{"compound": "VIr3", "space_group": "Pm-3m", "system": "substitutional Mn on the vanadium site, site fraction 1/8", "method": "HSE12", "DOS near E_F (about ±0.4 eV) [states/eV per atom]": 0.331, "spin polarization P close to the Fermi level [%]": 21.36, "net spin magnetic moment per cell [μ_B]": 4.737, "maximum local spin moment [μ_B]": 4.219}